With r²SCAN+SOC, we obtain for Co₃Rh (Pm3̄m) a spin magnetisation of 1.69 T.